Calculated properties

Calculations on a neutral vacancy on the O sublattice (V_{O}) (next to 1 Nb) in tetragonal Sr2NbO4 (I4/mmm) (35-atom cell) with r2SCAN+D3(BJ) yield an electronic density of states near the Fermi level (within about 0.4 eV) of 0.299 states/eV per atom.
With DFT-HSE06, we obtain for a neutral vacancy on the Ge sublattice (V_{Ge}) (site 5 of 12) in monoclinic ordered Sn0.125Ge0.75Si0.125 (Cm) (32-atom cell) an electronic density of states near the Fermi level (within about 0.4 eV) of 0.091 states/eV per atom.
With DFT-r2SCAN, we obtain for tetragonal Ba3Ni2O6 (I4/mmm) an electronic density of states near the Fermi level (within about 0.4 eV) of 0.533 states/eV per atom, a spin polarisation of the electronic states near the Fermi level of 25.88 % and a largest local magnetic moment (spin contribution) of 0.954 μB.
Calculations on Ir replacing Rh (Ir_{Rh}) in cubic TaRhCu4 (F-43m) (1 in 4) with HSEsol yield an electronic density of states near the Fermi level (within about 0.4 eV) of 0.201 states/eV per atom.
Calculations on Ga substituting for Zn (site 2 of 3) in Sr2Au3Zn4Al (C222) (1 in 12) with DFT-HSE06 yield an electronic density of states near the Fermi level (within about 0.4 eV) of 0.382 states/eV per atom.
With DFT-r2SCAN, we obtain for tetragonal SrIn6Ga2 (P4/mmm) an electronic density of states near the Fermi level (within about 0.4 eV) of 0.404 states/eV per atom.
With DFT-HSE06, we obtain for a neutral vacancy on the Zr sublattice (V_{Zr}) (site 2 of 3) in monoclinic Zr8NO3 (C2/m) (36-atom cell) an electronic density of states near the Fermi level (within about 0.4 eV) of 0.356 states/eV per atom.
With DFT-r2SCAN, we obtain for tetragonal Mg2Pt5Cu (I4/mmm) an electronic density of states near the Fermi level (within about 0.4 eV) of 0.562 states/eV per atom.
Calculations on trigonal PdAu3In3Sn3 (P3m1) with HISS (remark: doubtful) yield an electronic density of states near the Fermi level (within about 0.4 eV) of 0.257 states/eV per atom.
With DFT-r2SCAN, we obtain for tetragonal Sr2Au4CuSi3 (P-4m2) an electronic density of states near the Fermi level (within about 0.4 eV) of 0.329 states/eV per atom.
With DFT-HSE06, we obtain for a neutral vacancy on the La sublattice (V_{La}) (next to 1 La, 12 Ni and 3 Y) in monoclinic La3YNi8 (Cm) (36-atom cell) an electronic density of states near the Fermi level (within about 0.4 eV) of 0.439 states/eV per atom.
Calculations on Ta5Nb3C2N2 (P3m1) with DFT-HSE06 yield an electronic density of states near the Fermi level (within about 0.4 eV) of 0.324 states/eV per atom.
Calculations on tetragonal Co2PtPdSi2 (P4mm) with DFT (LDA) yield an electronic density of states near the Fermi level (within about 0.4 eV) of 0.846 states/eV per atom.
Calculations on Mn replacing vanadium (Mn_{V}) (site 2 of 3) in orthorhombic V5Cr (Cmmm) (20% Mn) with DFT-PBEsol yield an electronic density of states near the Fermi level (within about 0.4 eV) of 0.966 states/eV per atom.
Calculations on rhombohedral Ta2Mo5 (R-3m) with DFT (LDA) yield an electronic density of states near the Fermi level (within about 0.4 eV) of 0.508 states/eV per atom.
Calculations on Au replacing Ag (Au_{Ag}) (9-fold site) in α-magnesium silver antimonide (1 in 8) with DFT-PBEsol yield an electronic density of states near the Fermi level (within about 0.4 eV) of 0.120 states/eV per atom.